PBEsol gives epsilon-bismuth trioxide ((001) plane strained biaxially by -1.2%) a harmonic mean of the directional hole effective masses of 0.740 m₀, a strain energy per atom of 1.977 meV atom⁻¹ and a ⟨σ<sub>∥</sub>⟩ (tension positive) of -1.217 GPa. GLLB-SC gives Al<sub>5</sub>As<sub>3</sub>InP<sub>3</sub> [P3m1] (ε_[11-20] = -0.75%, uniaxial) a harmonic mean of the directional hole effective masses of 0.345 m₀. PBEsol predicts that lead titanium oxide [Amm2] has a harmonic mean of the directional hole effective masses of 0.452 m₀. rVV10 predicts that C<sub>2</sub>H<sub>8</sub>ClN<sub>5</sub>O [P-1] (under uniaxial strain of -4.5% in the [001] direction, other dimensions fixed) (remark: doubtful) has a harmonic mean of the directional hole effective masses of 3.780 m₀. rev-vdW-DF2 gives Hf3ZrS8 [R-3m] (+2.4% uniaxial strain along [1-100]) a harmonic mean of the directional hole effective masses of 0.791 m₀, a strain energy per atom of 5.015 meV atom⁻¹ and an applied uniaxial stress (σ > 0 for tension) of 3.029 GPa. r2SCAN predicts that CORb [I4/mmm] (remark: doubtful) has a harmonic mean of the directional hole effective masses of 2.766 m₀. HSE03 predicts that In2Ga2As3Sb [Fmm2] (remark: doubtful: the gap is so narrow that the bands may be inverted) has a harmonic mean of the directional hole effective masses of 0.050 m₀. r2SCAN predicts that LaGaN2 [P3121] has a harmonic mean of the directional hole effective masses of 1.219 m₀. PBEsol gives GaBN2 [P3m1] (-1% biaxial strain in the (0001) plane) a harmonic mean of the directional hole effective masses of 0.719 m₀, a strain energy per atom of 3.038 meV atom⁻¹ and a ⟨σ<sub>∥</sub>⟩ (tension positive) of -5.522 GPa. r²SCAN+rVV10 predicts that iron(II) niobate [P4<sub>2</sub>/mnm] (remark: doubtful: the gap is so narrow that the bands may be inverted) has a harmonic mean of the directional hole effective masses of 2.405 m₀. TASK predicts that Ba<sub>2</sub>CrNbO<sub>6</sub> [Fm-3m] (remark: not the ground state; doubtful) has a harmonic mean of the directional hole effective masses of 2.909 m₀. rVV10 gives carbon dioxide [P4<sub>2</sub>/mnm] (at 2 GPa) (remark: doubtful: two programs disagree under rVV10) a harmonic mean of the directional hole effective masses of 2.442 m₀. HSE06 gives Br<sub>2</sub>Cl<sub>4</sub>Cs<sub>2</sub>Hf [C2/m] (remark: doubtful) a harmonic mean of the directional hole effective masses of 3.143 m₀. r2SCAN gives Bi<sub>2</sub>O<sub>7</sub>Si<sub>2</sub> [C2/m] a harmonic mean of the directional hole effective masses of 0.924 m₀. r2SCAN predicts that Br<sub>10</sub>CsP<sub>2</sub>Rb<sub>3</sub> [Pmm2] has a harmonic mean of the directional hole effective masses of 1.823 m₀. PBEsol+D3 predicts that AlGa<sub>2</sub>P<sub>3</sub> [Cm] (at 1 GPa) has a harmonic mean of the directional hole effective masses of 0.309 m₀. GLLB-SC gives A-type yttrium(III) oxide [P-3m1] (under uniaxial strain of -3% in the [11-20] direction, other dimensions fixed) a harmonic mean of the directional hole effective masses of 1.075 m₀. r2SCAN predicts that HfN<sub>2</sub>OZr [I4mm] (remark: doubtful) has a harmonic mean of the directional hole effective masses of 0.600 m₀. GLLB-SC gives beta-cristobalite SiO2 [I-42d] (-1.2% biaxial strain in the (100) plane) a harmonic mean of the directional hole effective masses of 3.132 m₀. LDA gives CKNS [Pbcm] (ε_[100] = +2%, uniaxial) (remark: doubtful) a harmonic mean of the directional hole effective masses of 1.335 m₀. rev-vdW-DF2+U predicts that Cu<sub>2</sub>SSe<sub>3</sub>SiZn [P1] has a harmonic mean of the directional hole effective masses of 0.375 m₀. PBEsol predicts that tin(IV) nitride [Pnma] (remark: doubtful) has a harmonic mean of the directional hole effective masses of 0.913 m₀. PBEsol gives AsCsNaRb [P6<sub>3</sub>mc] (at 2 GPa) (remark: doubtful: two programs disagree under PBEsol) a harmonic mean of the directional hole effective masses of 3.077 m₀. PBEsol predicts that Cd<sub>2</sub>Pb<sub>2</sub>SeTe<sub>3</sub> [Fmm2] (remark: doubtful) has a harmonic mean of the directional hole effective masses of 0.521 m₀. r²SCAN+D3(BJ) predicts that C6H7N3O3 [P21/c] (+1.6% biaxial strain in the (001) plane, other dimensions held) (remark: doubtful) has a harmonic mean of the directional hole effective masses of 5.874 m₀. r2SCAN gives CsO<sub>4</sub>RbW [I-4] (in the unit cell of CsRbOsO<sub>4</sub>) (remark: doubtful) a harmonic mean of the directional hole effective masses of 5.836 m₀. vdW-DF-cx predicts that HgMg<sub>2</sub>S<sub>4</sub>Zn [I-42m] ([100]–[001] shear strain: +0.75%) has a harmonic mean of the directional hole effective masses of 0.458 m₀. r2SCAN predicts that CdS [R3m] (+1.5% uniaxial strain along [1-100]) has a harmonic mean of the directional hole effective masses of 0.428 m₀, a strain energy per atom of 0.786 meV atom⁻¹ and an applied uniaxial stress (σ > 0 for tension) of 0.742 GPa. Measurements on unstrained CdS (phase not stated) find a hole mass of 0.81 m_e (1.7 K, cyclotron resonance). LDA predicts that KS<sub>2</sub>Sc [P6<sub>3</sub>/mmc] has a harmonic mean of the directional hole effective masses of 0.529 m₀, a modulus of rigidity (Hill average) of 36.45 GPa, a Hill-averaged Young's modulus of 90.53 GPa, an elastic stiffness coefficient c<sub>11</sub> of 107.3 GPa and an elastic stiffness coefficient c<sub>12</sub> of 36.32 GPa. r2SCAN predicts that NbNi<sub>2</sub>Sn<sub>2</sub>Y [R3m] has a harmonic mean of the directional hole effective masses of 0.783 m₀. GLLB-SC gives wurtzite zinc(II) selenide (under uniaxial strain of +3% in the [11-20] direction, other dimensions fixed) a harmonic mean of the directional hole effective masses of 0.285 m₀. In experiments on unstrained ZnSe (zincblende, F-43m), the hole mass is 0.6 m_e (300 K). mBJ gives Ag<sub>4</sub>AlB<sub>2</sub>GaS<sub>8</sub> [C2] a harmonic mean of the directional hole effective masses of 1.163 m₀.